Computed values

polar orthorhombic HfO2 with Ce substituting for 12.5% of the cations, (111) layer under equibiaxial strain of +2%, one Hf28Ce4O64 special quasi-random cell, domain-wall-free switching with interchange of spacer and polar sublayers
functional: HSE06 on r2SCAN+rVV10 geometries
remark: another path to the same state is lower
calculated band gap (at the transition state): 4.0 eV

quartz (silicon dioxide) (#154), complex of potassium at an interstitial site and a substitutional carbon impurity at the silicon site, charge 0, spin 1/2, about C1 symmetry, nucleus: K with 7 O at 2.35 to 2.80 Å and 1 C at 3.04 Å, part of the defect, 3.04 Å from the atom with the most spin
functional: DD-PBE0 on HSE06 geometries
eQV_zz/h for the potassium-39 nucleus: -5.92 MHz
atomic spin population (Voronoi partitioning): 0.003 electrons

rutile stannic oxide (#136), substitutional indium impurity at the tin site, charge 0, spin 1/2, about Cs symmetry, nucleus: O with 2 Sn at 2.15 to 2.17 Å and 1 In at 2.29 Å, with the most spin
functional: HSE
¹⁷O isotropic hyperfine coupling constant: -51.8 MHz
axial component of the ¹⁷O hyperfine tensor, (A∥ − A_iso)/2: -131 MHz
¹⁷O nuclear quadrupole coupling e²Qq/h: -13.5 MHz
ηQ: 0.30
atomic spin population (Voronoi partitioning): 0.893 electrons
integrated s spin density inside the atomic PAW sphere: 0.013 electrons

O2(ads) on Rh(111) at a preadsorbed hfac coverage of 1.3 nm⁻², 1.57 nm² cell, hfac: hexafluoroacetylacetonate
functional: optB88-vdW//rev-vdW-DF2
remark: the same calculation in rev-vdW-DF2 missed its lab check on clean surfaces
surface binding energy of the adsorbate, Eb (negative if bound): -1.76 eV

amorphous In-Ga-Zn-O (In:Ga:Zn = 4:1:1), Ga atom (bonded to 4 O; 2.99 Å from the defect) at an O vacancy holding two H (charge +2; as one H on metal and a hydroxyl; the missing O was bonded to 4 In; nearest metals In at 2.1 Å, In at 2.3 Å, In at 2.5 Å, In at 2.6 Å and Ga at 3.3 Å)
functional: r²SCAN
remark: not checked against measurements; a learned potential made the glass; without the cell's charged background, about 0.2 eV higher per unit of positive charge; with the core hole its sign may differ
Ga 1s XPS binding energy shift (initial-state approximation) referenced to the mean of all Ga sites in the defect-free film: -0.06 eV
ΔEB(Ga 1s, initial state) with respect to the same site in the defect-free cell: 0.07 eV

α-Al2O3 (R-3c), Li on Al's site, charge -2, C3 symmetry, atom: the defect's Li, with 6 O as neighbours
functional: RPBE at r2SCAN's lattice
ωE (stiffest axis, all other atoms clamped): 523 cm-1

gas-phase dissociative electron attachment e⁻ + Mg(tBu)2 → Mg(tBu)⁻ + tBu
functional: PBE0-D3(BJ)//ωB97X-D3(BJ)
remark: not checked against measurements
thermodynamic threshold energy at 0 K: 0.77 eV

Mo-O bond breaking by HF(aq) in MoO3 modeled as a MoO2(OH)-OMoO2OH cluster, 6 additional explicit water molecules, 1 M etchant, pathway in which the metal first binds the incoming group
functional: ωB97M-V/SMD//B3LYP-D4
remark: this method missed its lab check; includes the metal's uptake of water; the metal may hold too few waters; forms with a further bridge, which can be much lower, were left out
electronic energy of the post-reactive complex measured from the reactants at infinite separation: -89.2 kJ mol⁻¹

hydrogen-passivated Si0.5Ge0.5(100)-2×1 surface (one H on each dimer atom), C atom (in C6H18AlN3; bonded to 3 H and N; C-N 1.49 Å; one of 2 alike) of reacted Al(NMe2)3 (inserted into a surface Ge-Si bond), 0.82 nm⁻² coverage
functional: r2SCAN on r2SCAN+rVV10 geometries
remark: one random arrangement of the alloy; other products may be lower
ground-state QTAIM charge of C: 0.24 e
Bader charge on C in the core-hole state, including the charge of the hole: -0.82 e
adsorbate's uptake of Bader electrons in response to core ionisation (overstates the charge transfer): 0.17
range (max − min) of C 1s shifts over like atoms in the initial-state approximation: 0.15 eV

amorphous In-Ga-Zn-O (In:Ga:Zn = 3:2:1), In atom (bonded to 6 O; 2.48 Å from the defect) at an O vacancy (charge +2; the missing O was bonded to 3 In and 1 Zn; nearest metals In at 2.3 Å, In at 2.3 Å, Zn at 2.5 Å, In at 2.5 Å and Ga at 3.4 Å)
functional: r²SCAN
remark: not checked against measurements; a learned potential made the glass; includes a lasting rearrangement of the glass; without the cell's charged background, about 0.2 eV higher per unit of positive charge; with the core hole its sign may differ
In 1s XPS binding energy shift (initial-state approximation) referenced to the mean of all In sites in the defect-free film: -0.19 eV
ΔEB(In 1s, initial state) with respect to the same site in the defect-free cell: 0.08 eV

amorphous In-Ga mixed oxide with a molar In-to-Ga ratio of 3:1, O atom (bonded to 3 In; 3.00 Å from the defect) at an O vacancy with one H 3.7 Å away (charge -1; as H on metal; the missing O was bonded to 2 In and 1 Ga; the metals nearest to the vacant site are In at 2.0 Å, In at 2.0 Å, In at 3.4 Å, In at 3.4 Å and In at 3.5 Å)
functional: LAK on r2SCAN geometries
remark: such values missed their lab check; a learned potential made the glass; metals trap two of the electrons, and in HSE06 such forms are almost never as stable as charge +1
NQCC C_Q for ¹⁷O: 3.69 MHz

amorphous Ga-Zn mixed oxide with a molar Ga-to-Zn ratio of 1:1, Ga atom (neighbours O at 1.86, 1.86 and 1.89 Å; H at 1.69 Å; nearest metal Zn at 2.82 Å; 1.69 Å from the defect) at an O vacancy holding one H (charge 0; as H on metal; the missing O was bonded to 1 Ga and 2 Zn; nearest metals Ga at 1.7 Å, Zn at 2.0 Å, Zn at 2.1 Å, Ga at 2.9 Å and Zn at 3.3 Å)
functional: LAK on r2SCAN geometries
remark: not checked against measurements; a learned potential made the glass; it may ionize in a larger cell; the isotropic part lacks core polarization; this form is never the stable one in HSE06
A_iso(⁶⁹Ga): 35.0 MHz
⁶⁹Ga hyperfine tensor eigenvalue closest to zero: 17.0 MHz
intermediate-magnitude principal component of the gallium-69 hyperfine interaction: 24.0 MHz
largest-magnitude principal value of the ⁶⁹Ga hyperfine tensor: 65.0 MHz

c-boron nitride, substitutional silicon impurity at the boron site, charge 0, spin 1/2, about C3v symmetry, nucleus: Si with 4 N at 1.68 to 1.69 Å, part of the defect and with the most spin
functional: HSE
remark: this charge is never the stable one; the cell is far too small for this state
atomic spin population (Voronoi partitioning): 0.041 electrons
integrated s spin density inside the atomic PAW sphere: 0.001 electrons
p-projected spin magnetization within the atom's PAW sphere: 0.013 electrons
d contribution to the site's PAW-sphere spin magnetisation: 0.010 electrons

bare MgO (100) substrate, surface Mg atom (bonded to H and 5 O; level with the adsorbate-free surface's top heavy atom; one of 2 alike) beside intact adsorbed SiH3(NMe2), 0.71 nm⁻² coverage
functional: r2SCAN+rVV10
d(Mg–H): 2.01 Å
min. Mg-O bond distance: 2.03 Å
longest Mg-O bond distance: 2.20 Å

fluorine-terminated m-HfO2(001) with a bridging F density of 7.6 nm⁻², surface Hf atom (bonded to 4 O, 2 F and H; 1.1 Å below the adsorbate-free surface's top heavy atom) beside intact adsorbed SiH4, 0.95 nm⁻² coverage
functional: r2SCAN+rVV10
remark: one of several forms of this termination; the surface is metastable, as it has a lower form
min. Hf-O bond distance: 1.93 Å
longest Hf-O bond distance: 2.19 Å
min. Hf-F bond distance: 2.09 Å
longest Hf-F bond distance: 2.14 Å
d(Hf–H): 2.27 Å

the gas-phase abstraction Cu(P(CH3)3)Cp + CH3 → Cu(P(CH2)(CH3)2)Cp + CH4
functional: PBE0-D3(BJ)//ωB97X-D3(BJ)
remark: the same calculation in ωB97M-V missed its lab check on activation energies
activation enthalpy at 298 K relative to the separated reactants on the doublet surface: 34.1 kJ mol⁻¹

4H-SiC(0001) fully terminated by OH on the top-layer Si atoms, one per atom, reaction O-H* + TiCl4 → O-TiCl3* + HCl (first ligand exchange), periodic cell with a 0.98 nm² cross section
functional: r2SCAN+rVV10
remark: on the hexagonally stacked one of this polytype's two terraces
saddle-point distance R(H···Cl) of the bond formed in the reaction: 1.67 Å
saddle-point distance R(Ti···O) of the bond formed in the reaction: 2.08 Å
saddle-point distance R(O···H) of the bond broken in the reaction: 1.11 Å
saddle-point distance R(Ti···Cl) of the bond broken in the reaction: 2.91 Å

hexagonal lanthanum(III) oxide (#164), complex of a substitutional zirconium impurity at the lanthanum site and a substitutional aluminum impurity at the lanthanum site, charge 0, spin 1/2, about Cs symmetry, nucleus: O with 1 Al at 1.78 Å, 1 Zr at 2.34 Å and 2 La at 2.51 Å, 2.34 Å from the atom with the most spin
functional: DD-PBE0 on HSE06 geometries
remark: this charge is never the stable one
¹⁷O isotropic hyperfine coupling constant: -13.3 MHz
axial component of the ¹⁷O hyperfine tensor, (A∥ − A_iso)/2: -2.51 MHz
¹⁷O nuclear quadrupole coupling e²Qq/h: -1.52 MHz
atomic spin population (Voronoi partitioning): 0.052 electrons

chlorine adatom on silver (100)
functional: r2SCAN+rVV10
remark: not checked against measurements
adatom binding energy relative to the free atom (negative = bound): -3.465 eV

AlN(0001) slab with three F adatoms per four first-layer Al atoms, N atom (bonded to 2 C, and to Al of the surface) of intact adsorbed pyridine, 1.00 nm⁻² coverage
functional: r2SCAN+rVV10
remark: the slab has an unscreened polarization field; a bond of the surface opens
d(N–C): 1.35 Å
adsorbate–surface N–Al bond length: 1.96 Å
z coordinate relative to the highest non-hydrogen atom of the slab without adsorbate: 0.2 Å

amorphous-phase In2O3, O atom (of a hydroxyl; neighbours In at 2.16 Å (which has 6 O), In at 2.28 Å (5 O), In at 2.40 Å (6 O); H at 1.028 Å; 1.03 Å from the defect) at interstitial H (charge -1; as a hydroxyl; nearest metals In at 2.3 Å, In at 2.7 Å, In at 2.7 Å, In at 2.8 Å and In at 3.1 Å)
functional: r²SCAN
remark: not checked against measurements; a learned potential made the glass; it may ionize in a larger cell; metals trap two of the electrons, and in HSE06 such forms are almost never as stable as charge +1; includes a lasting rearrangement of the glass; without the cell's charged background, about 0.2 eV higher per unit of positive charge; with the core hole its sign may differ
O 1s XPS binding energy shift (initial-state approximation) referenced to the mean of all O sites in the defect-free film: 0.04 eV
ΔEB(O 1s, initial state) with respect to the same site in the defect-free cell: 0.56 eV

Hf-doped ZnO (P63mc, 6.25% of Zn sites substituted, 2.6×10²¹ cm⁻³), periodic dopant array, charge state q = 0, cell fixed to the undoped r2SCAN lattice, local symmetry 3m, no SOC
functional: HSE06 on r2SCAN geometries
remark: not checked against measurements; another form is close in energy, and other methods may prefer it
change in VBM energy due to doping, with the host atom cores as reference: -0.022 eV
unfolded spectral weight of the valence band maximum: 64 %
Hf character of the VBM: 0.1 %
CBM shift upon doping, with host-core alignment: -0.567 eV
spectral weight retained by the conduction band edge: 93 %
projection of the CBM state onto Hf: 2.6 %

diamond (111) capped by a monolayer of H, one on each top C, surface C atom (bonded to 3 C, and to Zn of the adsorbate; level with the adsorbate-free surface's top heavy atom) beside the adsorbed product of the step C-H* + ZnEt2 → C-ZnEt* + C2H6, 1.14 nm⁻² coverage
functional: r2SCAN ΔSCF on r2SCAN+rVV10 geometries
remark: its lab check passed, but had no case like this; the product may have lower forms
C 1s core-level binding energy (CLBE, from the surface's pre-adsorption vacuum level, aligned to one measured peak): 287.32 eV
EB(C 1s) − EB(substrate C 1s): -0.88 eV
initial-state term of ΔEB(C 1s) relative to the substrate line: -0.65 eV
C 1s final-state shift vs. the substrate line: -0.23 eV

the reaction CHCCCHO* → CHCCCO* + H* on Ir(100)
functional: rev-vdW-DF2
remark: this method missed its lab check
intrinsic activation energy of the surface step, from the adsorbed reactant: 0.64 eV

rutile titania, substitutional mercury impurity at the titanium site, net magnetization 0 μB (q = 0), 1 μB (q = -1), metastable geometry for q = -1
functional: HSE
remark: one charge is never the lowest (negative U); depends on the cell's size; the host also self-traps holes; from an extrapolated curve; such barriers missed their lab check, and real ones can be far lower
classical hole capture barrier at charge -1 from the configuration coordinate diagram: 1.44 eV
hole capture barrier from Marcus theory (initial charge state -1): 2.04 eV

Si_Ga near the Si3N4/GaN heterointerface on the polar faces, 4.0 Å into the GaN from interface 2, the N face, (000-1), of GaN against Si3N4, at a site bonded to 4 N, Fermi level at the VBM of GaN, against Si and α-Ga
functional: HISS
remark: one site in one model; a hybrid's energy for a metal is a doubtful reference; not checked against measurements
formation energy, charge state +1: -3.64 eV

reaction ScCp2Cl(g) + 19/4 [AlH(CH3)2]2(g) → Al3Sc(s) + 2 AlCp(g) + 7/2 Al(CH3)3(g) + AlCl(g) + 1/2 H2(g) + 17/2 CH4(g)
functional: rev-vdW-DF2
remark: this method missed its lab check, putting depositions too far uphill
electronic contribution to the reaction energy: 1.63 eV
Gibbs free energy of reaction at 200 °C and 1 bar partial pressure of each gas: -3.84 eV
Gibbs free energy of reaction at 300 °C and 1 bar partial pressure of each gas: -5.02 eV
Gibbs free energy of reaction at 400 °C and 1 bar partial pressure of each gas: -6.16 eV

wurtzite ZnO (P63mc), Ag on Zn's site next to a vacancy of O, charge +2, spin 1/2, about Cs symmetry, nucleus: O with 4 Zn at 1.90 to 2.08 Å, 3.02 Å from the atom with the most spin
functional: PBEsol on HSE06 geometries
¹⁷O isotropic hyperfine coupling constant: -14.3 MHz
axial component of the ¹⁷O hyperfine tensor, (A∥ − A_iso)/2: -2.04 MHz
¹⁷O nuclear quadrupole coupling e²Qq/h: -0.91 MHz
atomic spin population (Voronoi partitioning): 0.015 electrons

amorphous In-Ga-Zn-O (In:Ga:Zn = 1:3:2), Ga atom (with a share of the trapped electrons; neighbours O at 1.87, 1.94 and 1.98 Å; nearest metal In at 2.69 Å; 2.42 Å from the defect) at interstitial H (charge -1; as a hydroxyl; nearest metals Ga at 2.4 Å, Ga at 2.7 Å, Ga at 2.7 Å, Zn at 2.7 Å and Zn at 2.7 Å)
functional: HSE06 ΔSCF on r2SCAN geometries
remark: not checked against measurements; a learned potential made the glass; metals trap two of the electrons, and in HSE06 such forms are almost never as stable as charge +1; includes a lasting rearrangement of the glass; without the cell's charged background, about 0.2 eV higher per unit of positive charge
Ga 2p XPS binding energy shift vs. the mean over Ga atoms in the defect-free film: -0.08 eV

rhombohedral lanthanum aluminum oxide, complex of a vacant aluminum site and a substitutional fluorine impurity at the oxygen site, charge -2, atom: F with 1 Al at 1.87 Å and 4 La at 2.53 to 2.78 Å, part of the defect
functional: r2SCAN ΔSCF
remark: such values missed their lab check, which had only other elements
F 1s core-level binding energy shift relative to substitutional F on the O site in charge state +1: -1.08 eV
F 1s BE shift due to initial-state effects, relative to the F-on-O defect at q = +1: -1.11 eV
core-hole screening contribution to the F 1s binding-energy shift with respect to substitutional F_O with charge +1: 0.03 eV

vitreous GeSe2, reaction Se-Se + HBr → Se-Br + H-Se of one molecule with one Se-Se bond, one 2.34 Å bond taken as representative, with the attacked Se bonded to 1 Se and 1 Ge and the leaving Se bonded to 1 Se and 1 Ge at an angle of 102° to the bond
functional: transition-state theory on r2SCAN+rVV10
remark: not checked against measurements; a learned potential made the glass; the highest of 2 saddles; the attacked bond doesn't fully break; no tunnelling or back reaction
log10(A/s⁻¹) at 25 °C (ZPE term included in A): 13.0
lg k at 400 °C (rate constant k in s⁻¹, reactant molecule already beside the bond): -0.1
log₁₀ of the pseudo-first-order rate constant per bond in s⁻¹, in equilibrium with gas at 1 bar and 400 °C: -3.8
log10(A/s⁻¹) at 400 °C (ZPE term included in A): 13.1
lg k at 900 °C (rate constant k in s⁻¹, reactant molecule already beside the bond): 5.5
log₁₀ of the pseudo-first-order rate constant per bond in s⁻¹, in equilibrium with gas at 1 bar and 900 °C: 0.6

amorphous Ga-Zn mixed oxide with a molar Ga-to-Zn ratio of 2:1, Ga atom (bonded to 3 O and 1 H; to 4 O without the defect; 1.73 Å from the defect) at an O vacancy holding one H (charge -1; as H on metal; the missing O was bonded to 2 Ga and 1 Zn; nearest metals Ga at 1.8 Å, Ga at 1.9 Å, Ga at 3.1 Å, Ga at 3.1 Å and Zn at 3.3 Å)
functional: r²SCAN
remark: such values missed their lab check; a learned potential made the glass; metals trap two of the electrons
C_Q(⁷¹Ga): -23.1 MHz
asymmetry parameter η of the electric field gradient tensor: 0.84